First-principles data

With transition-state theory on optB88-vdW//r²SCAN+rVV10, we obtain for the reaction [C4H9O3P]H* + HfCp2Me2 → [C4H9O3P]Hf(C5H5)2Me* + CH4 (HfCp2Me2 = bis(cyclopentadienyl)dimethylhafnium) at a full inhibitor layer of butylphosphonic acid (bound by BuPO3H2 + OH* → PC4H10O3* + H2O; 3.4 per nm²), less one molecule per cell, on a-SiO2 with an OH site density of 4.1 sites/nm² (surface cell area 1.45 nm², p = 10 Pa) (remark: not checked against measurements; one patch of a glass that a learned potential made; the slab has a lower form; with estimated vibrations) a log10 of the site-normalized net reaction rate in s⁻¹ at 150 °C, with competing channels neglected of 3.1, a log10 of the site-normalized net reaction rate in s⁻¹ at 250 °C, with competing channels neglected of 2.1 and a log10 of the site-normalized net reaction rate in s⁻¹ at 350 °C, with competing channels neglected of 1.4.
With rev-vdW-DF2 on r²SCAN+rVV10 geometries, we obtain for one H2 molecule in glassy HfSiO4 (lowest-energy site in one cell, centered 2.69 Å from the nearest atom of the pristine glass, shortest contact H–O 2.36 Å) (remark: not checked against measurements; a learned potential made the glass) an E(host + dissolved gas) − E(host) − E(free gas) of -0.08 eV.
Calculations on an O atom (neighbours Ga at 1.88 Å (which has 4 O), In at 2.05 Å (5 O), In at 2.18 Å (4 O); 2.8 Å from the defect) at an O vacancy (charge +1; the missing O was bonded to 3 In and 1 Zn; nearest metals Zn at 1.9 Å, In at 2.1 Å, In at 2.4 Å, In at 2.7 Å and Zn at 3.6 Å) in amorphous In-Ga-Zn oxide (In:Ga:Zn = 1:1:2) with HSE06 on r²SCAN geometries (remark: a learned potential made the glass; it may ionize in a larger cell; this form is never the stable one in HSE06) yield a s-channel spin population in the atom's projector augmented-wave sphere of 0.015 electrons and an atomic p spin population (PAW sphere) of 0.052 electrons.
With HSE06 at r²SCAN's lattice, we obtain for the (N_O + Sr_Hf) complex in ferroelectric orthorhombic hafnia (charge 0, at a 3-fold site of O, C1 symmetry, local vibrational mode: the only one, mainly a stretch of O-N) (remark: its lab check passed, but had no case like this) a harmonic frequency ω of 1081 cm-1.
With rev-vdW-DF2, we obtain for the reaction Ru(C6H6)(chd)* → Ru(cyclo[CCHCHCHCHCH])(chd)* + H* on Ru(0001) precovered with 1.3 C6H6 per nm² (1.59 nm² cell, chd: 1,3-cyclohexadiene) (remark: this method missed its lab check on clean surfaces' barriers; the barrier may be too high, as the path starts above the reactants' lowest state; the clean surface's cell may differ in width) a TS energy shift, covered minus clean surface, gas-referenced of 0.45 eV.
Calculations on the reaction RhH(PF3)4(g) + AlH3(N(CH3)3)(g) → RhAl(s) + N(CH3)3(g) + 4 PF3(g) + 2 H2(g) with RPBE//rev-vdW-DF2 (remark: this method missed its lab check, putting depositions too far uphill) yield an electronic energy change of the reaction, ΔE of -0.79 eV, a reaction free energy ΔG(T = 200 °C, p_i = 1 bar for each gas) of -4.47 eV, a reaction free energy ΔG(T = 300 °C, p_i = 1 bar for each gas) of -5.17 eV and a reaction free energy ΔG(T = 400 °C, p_i = 1 bar for each gas) of -5.85 eV.
With RPBE ΔSCF on r²SCAN+rVV10 geometries, we obtain for a C atom (bonded to H, 2 C and Hf; C-C 1.41 to 1.42 Å, C-Hf 2.53 Å; one of 5 alike) of intact adsorbed HfCp2Me2 on bare (110)-oriented molybdenum surface (surface coverage 0.89 nm⁻²) (remark: its lab check passed, but had no case like this; partly dissociated, with a bond stretched by over 18%; at best metastable, as a reacted form is lower) a C 1s core-level binding energy relative to E_F (calibrated against one experimental peak) of 284.93 eV.
With ωB97M-V//ωB97X-D3(BJ), we obtain for Cl-atom loss on electron ionization of gaseous CH2Cl (products: CH2⁺ + Cl + 2 e⁻) (remark: not checked against measurements) a minimum energy thermochemically required for the reaction at 0 K of 14.38 eV.